DFT results

* CsK4AgP2 (space group P6_3/mmc, no. 194): r²SCAN+rVV10 hole effective mass in the ab plane 6.0 mₑ, hole effective mass along the c axis 9.7 mₑ
* anti-K2NiF4-type Ba4Bi2O: r²SCAN+rVV10 hole effective mass in the ab plane 0.23 mₑ, hole effective mass along the c axis 6.5 mₑ
* AmBr2F (space group Cm, no. 8): r²SCAN+rVV10 effective mass of holes in the a direction 6.9 mₑ, hole effective mass along b 16 mₑ
* CeCuBr6 (space group C2/m, no. 12): r²SCAN+rVV10 hole mass m_h at 3 degrees from [10−1] 2.1 mₑ, hole mass m_h at 4 degrees from [101] 32 mₑ, hole effective mass along b 39 mₑ
* CsCaTiBr6 (space group C2): r²SCAN+U+rVV10 effective hole mass along a direction 9° from the a axis 5.2 mₑ, hole effective mass along b 11 mₑ, valence-band hole effective mass at an angle of 9° to the reciprocal axis c* 18 mₑ
* Er2Te4O11 (space group C2/c): r²SCAN hole effective mass at 4° from the c axis 1.1 mₑ, hole effective mass along b 6.0 mₑ, hole effective mass at 4 degrees from the direction perpendicular to the bc plane 6.6 mₑ
* TaC2H6TeCl5 (space group Cmc2_1, no. 36): r²SCAN+rVV10 hole effective mass along b 0.96 mₑ, effective mass of holes in the a direction 2.0 mₑ
* Ca2NpMoO6 (space group P2_1/c, no. 14): r²SCAN+U effective hole mass along a direction 16° from the a axis 8.3 mₑ, valence-band hole effective mass at an angle of 16° to the reciprocal axis c* 9.1 mₑ, hole effective mass along b 14 mₑ
* Li2UO3 (space group Cmmm): r²SCAN+U hole effective mass along the c axis 7.5 mₑ
* Rb3ZrS3 (space group C2/m, no. 12): r²SCAN+rVV10 hole effective mass at 2 degrees from the direction perpendicular to the bc plane 0.95 mₑ, hole effective mass at 2° from the c axis 2.0 mₑ, hole effective mass along b 41 mₑ
* Zn2Sn2Sb3As (space group C2, no. 5): r²SCAN+rVV10 effective hole mass along a direction 19° from the a axis 0.13 mₑ, hole effective mass along b 0.27 mₑ, valence-band hole effective mass at an angle of 19° to the reciprocal axis c* 0.86 mₑ
* K2Sc2NpSe6 (space group C2/m, no. 12): r²SCAN+rVV10 effective mass of holes in the a direction 2.9 mₑ, hole effective mass along b 5.2 mₑ
* NdSeF (space group P4/nmm, no. 129): r²SCAN hole effective mass in the ab plane 0.37 mₑ, hole effective mass along the c axis 7.2 mₑ
* PbCdOF2 (space group Cmcm): r²SCAN+rVV10 hole effective mass along b 1.0 mₑ, hole effective mass along the c axis 3.1 mₑ, effective mass of holes in the a direction 3.2 mₑ
* Li2AgLaBr6 (space group R3, no. 146): r²SCAN+rVV10 hole effective mass in the ab plane 3.3 mₑ, hole effective mass along the c axis 2.1 mₑ
* RbNiCr2O8 (space group P-3, no. 147): r²SCAN+U hole effective mass in the ab plane 2.4 mₑ, hole effective mass along the c axis 14 mₑ
* Na5At4Cl (space group I4/mmm, no. 139): r²SCAN+rVV10 hole effective mass in the ab plane 1.0 mₑ
* AgBi3O6 (space group P2_1/c, no. 14): r²SCAN valence-band hole effective mass at an angle of 3° to the reciprocal axis c* 2.7 mₑ, hole effective mass along b 6.6 mₑ, effective hole mass along a direction 3° from the a axis 7.4 mₑ
* C12H14CoLiN10O2 (space group C2/c, no. 15): r²SCAN+rVV10 hole effective mass at 14 degrees from the direction perpendicular to the bc plane 7.1 mₑ, hole effective mass along b 8.2 mₑ, hole effective mass at 14° from the c axis 18 mₑ
* K4BaF6 (space group R-3c, no. 167): r²SCAN hole effective mass in the ab plane 8.9 mₑ, hole effective mass along the c axis 8.7 mₑ
* NaAuH2 (space group R-3m): r²SCAN hole effective mass in the ab plane 0.72 mₑ, hole effective mass along the c axis 6.8 mₑ
* Ca2Cu(PO4)2 (space group P-1): r²SCAN effective hole mass along a direction 19° from the a axis 4.9 mₑ, effective mass of holes at 20° to the ac-plane normal 20 mₑ, hole effective mass at 8° from the c axis 46 mₑ
* Na2BeCl4 (space group Pnma): r²SCAN effective mass of holes in the a direction 4.8 mₑ, hole effective mass along b 5.1 mₑ, hole effective mass along the c axis 9.2 mₑ
* Eu2MgH6 (space group P-3m1, no. 164): r²SCAN hole effective mass in the ab plane 2.9 mₑ, hole effective mass along the c axis 0.57 mₑ